First-principles data

1. tetragonal NaMnC (P4/nmm): r²SCAN ρ 3.81 g/cm3, ΔE vs. competing phases 221 meV per atom, energy of cohesion 3.79 eV atom⁻¹, D(EF) 0.08 per eV per atom
2. orthorhombic Sc₆MnNi (Aea2): r²SCAN ρ 3.63 g/cm3, ΔE vs. competing phases 146 meV per atom, energy of cohesion 4.01 eV atom⁻¹, D(EF) 0.95 per eV per atom
3. Rb3Ba7Ni5Ir5O30 (R3m): r²SCAN ρ 7.15 g/cm3, ΔE vs. competing phases 22 meV per atom, energy of cohesion 4.90 eV atom⁻¹
4. orthorhombic Pt₂TiGe (Imm2): r²SCAN ρ 12.50 g/cm3, ΔE vs. competing phases 118 meV per atom, energy of cohesion 5.73 eV atom⁻¹, D(EF) 0.48 per eV per atom